Simulation summary

We ran HSE06 on Ge on Si's site next to P on Si's site in beta-Si3N4 (P63/m) (remark: Ge_Si–P_Si(-3) has rearranged away from the named sites; some electrons of Ge_Si–P_Si(-3) may be the host's own) and found that its transition level (1−/3−) above E_v is 5.03 eV and its transition level (1−/3−) below E_c is 0.75 eV.
When NbLa₂O₅ (321) (I4/m, No. 87) (O-terminated, with O and LaNbO beneath, from the bulk band edges) is calculated with HSE06, the IP is 6.17 eV.
When CaCrP₂O₈ (100) (C2/m, No. 12) (O-terminated, with O beneath, from the bulk band edges) is calculated with r2SCAN, the EA is 7.37 eV.
We ran CCSD(T) embedded in RPA+ on interstitial Cu (Cuᵢ) diffusion in hexagonal lanthanum oxide (+1 charge state) (remark: this method missed its lab check) and found that its E_m in the (0 0 1) plane is 0.45 eV.
We ran HSE06 on Ca₂SbF (110) (Cmce, No. 64) (F-terminated, with Ca beneath, from the bulk band edges) and found that its EA is 1.66 eV.
We ran r2SCAN+rVV10 with HSE06 band edges on a Se-on-Mo antisite in 2H-molybdenum diselenide (P6₃/mmc, No. 194) (remark: further charges may be stable) and found that its zero-phonon line for hole capture in charge state -1 is 0.75 eV, its reorganisation energy λ for hole capture by a centre of charge -1 is 0.03 eV, its emission maximum assuming radiative hole capture by a center of charge -1 is 0.72 eV and its PL FWHM (300 K, hole capture, initial charge -1) is 0.09 eV.
We ran r2SCAN with HSE06 band edges on a missing S atom in InCuSiS₄ (I4̄, No. 82) (in the growth that favours it most) and found that its defect formation energy at mid-gap is 1.20 eV.
When Pr on As's site in orpiment (As2S3) (P21/c) (site 4e at 0.1 0.31 0.23, in the growth that favours it most) is calculated with r2SCAN+rVV10 with HSE06 band edges (remark: further charges may be stable), the defect formation energy at mid-gap is 1.22 eV.
We ran HSE06 on the (10-10) surface of Mg2SiO4 (P-3m1) (ending in SiO over 2 O, from the bulk band edges) and found that its EA is 2.45 eV.
We ran r2SCAN on the (001) surface of Na₃GaF₆ (sodium hexafluorogallate) (P2₁/c, No. 14) (Na-terminated, with F beneath, from the bulk band edges) and found that its EA is 0.84 eV.
We ran r2SCAN with HSE06 band edges on a missing Ta atom in CsTa₃O₁₂Se₂ (P3̄m1, No. 164) (site 2d at 1/3 2/3 0.3, in the growth that favours it most) and found that its defect formation energy at mid-gap is 3.94 eV.
When orthorhombic osmium diboride (110) (Pmmn, No. 59) (B-terminated, with Os beneath) is calculated with r2SCAN, the WF is 5.54 eV.
We ran r2SCAN with HSE06 band edges on a missing O atom in ZnCaO₂ (Pna2₁, No. 33) (site 4a at 0.1 0.14 0.45, in the growth that favours it most) (remark: further charges may be stable) and found that its defect formation energy at the valence band maximum (q = +2) is -2.73 eV, its defect formation energy at the valence band maximum (q = +1) is -0.63 eV and its defect formation energy at the valence band maximum (q = 0) is 1.66 eV.
When Va_Zn migration in Zn₃V₂O₈ (zinc orthovanadate) (Cmce, No. 64) (ion charge: 2, path: the easiest that leads in all three directions) is calculated with r2SCAN on a learned potential's paths, the energy barrier for 3D migration is 1.14 eV.
When Cd₂Ba₃As₄ (201̄) (C2/m, No. 12) (terminated by half a layer of Ba, with As beneath) is calculated with r2SCAN+rVV10, the mean in-plane tensile surface stress is 0.5 N/m.
We ran HSE06 on Ga on Hf's site next to Ti on Hf's site in HfZrO4 (Pc) (an ordered alloy) (remark: the host may rearrange around Ga_Hf–Ti_Hf(+2); another spin is within 0.1 eV) and found that its total magnetization for charge state q = +2 is 3 Bohr magnetons.